Computed values

| crystal | symmetry | functional | remark | elastic Debye temperature [K] |
|---|---|---|---|---|
| VIrRhCo | P2/m | DFT (PBEsol) | - | 532.2 |
| Ag2SiSSe2 | Cmc21 | PET-OMAD-S (machine-learned potential) | - | 204.2 |
| Nb1 Rb3 S2 Te2 | Fmm2, no. 42 | HISS | - | 124.7 |
| Cr4Cu2CN | Pmm2 | PET-OMat-S (machine-learned potential) | - | 406.8 |
| Ge2 Ni1 Pt1 Ti2 | P4̄m2, no. 115 | DFT (PBEsol) | - | 392.2 |
| In2Al3As5 | Cm | PET-MAD-S 1.6 (machine-learned potential) | - | 308.6 |
| Ag2SiS3 | Cmc21 | PET-OMAD-S (machine-learned potential) | - | 234.8 |
| ordered Sn₀.₅Ge₀.₂₅Si₀.₂₅ | Pm, no. 6 | PET-OMAD-S (machine-learned potential) | - | 241.7 |
| Ag1 Sr4 | Fmmm, no. 69 | DFT (r2SCAN) | - | 143.6 |
| ordered Sn₀.₂Ge₀.₈ | I4₁/a, no. 88 | DFT (PBEsol) | - | 304.8 |
| NiAgBi2 | P-3m1 | DFT (LDA) | - | 197.4 |
| Pt5Cu6Zn | Immm | DFT (PBEsol) | - | 299.4 |
| ordered Cd₀.₁₂₅Hg₀.₁₂₅Zn₀.₇₅Se | Cm, no. 8 | MACE-MPA-0 (machine-learned potential) | - | 220.4 |
| Bi1 P1 Sr2 Zn1 | P2₁/m, no. 11 | DFT (PBEsol) | - | 203.2 |
| ordered Cs₀.₅Rb₀.₅SrCl₃ | Cmmm, no. 65 | DFT (PBEsol) | - | 184.8 |
| In1 Pd1 Ti1 Zr1 | P4mm, no. 99 | DFT (PBEsol) | - | 298.0 |
| ordered Ba₀.₅Sr₀.₅Zr₀.₅Ti₀.₅O₃ | F4̄3m, no. 216 | PBEsol+U | - | 591.6 |
| Al2 Sc1 Y1 | P4/mmm, no. 123 | vdW-DF-cx | - | 380.2 |
| C1 Si1 Ti3 | Pnma, no. 62 | DFT (PBEsol) | - | 705.9 |
| Er1 O8 P2 Sc1 | I4̄m2, no. 119 | MACE-MPA-0 (machine-learned potential) | - | 543.7 |
| As1 Au1 O4 | C2/c, no. 15 | N12 | doubtful: it relaxed to a cell whose proportions differ from the given one's by over 8% | 203.2 |
| Li1 Pd3 Sr3 | Cmcm, no. 63 | DFT (r2SCAN) | - | 211.9 |
| Br2 Po2 Th1 | C2/m, no. 12 | DFT (PBEsol) | - | 128.2 |
| TiSi3O8 | Immm | DFT (PBEsol) | - | 1025 |